DFT results

SnAu4Mg3 in Im-3m | r²SCAN | bare conduction-electron plasma energy E_p 7.89 eV | lowest bulk plasmon energy 10.30 eV | localised surface plasmon Q factor (−ε_1/ε_2) for 633 nm light 2.0 | solar absorptance of an opaque sample 15 % | daylight transmission at 10 nm thickness 22 % | average interband dielectric loss factor ε″ over the 800–2500 nm band 53